Computed values

Calculations on disorder due to antisite defects in niobium trialuminide (space group #139) (D0₂₂ long-range order S = 0.50, where S = 1 is the ordered compound and S = 0 the random solid solution) with PBEsol (remark: a cell changed shape, which a film might not allow) yield a shortest distance from Nb to the nearest Nb of 2.72 Å, a shortest distance from Nb to the nearest Al of 2.65 Å and a shortest distance from Al to the nearest Al of 2.68 Å.